Computed values

Compound; Space group; System; Method; κL along c at room temperature (r2SCAN-BTE) [W/m-K]
Cs3Ag2GaS4; P21/c; temperature: 300; r2SCAN+rVV10; 0.26
Al3CsGeSb2; P42/mmc; temperature: 300; DFT (r2SCAN); 1.83
MgGeP2; I-42d; temperature: 300; DFT (r2SCAN); 25.84
KCs4GeAs3; Pnma; temperature: 300; DFT (r2SCAN); 0.20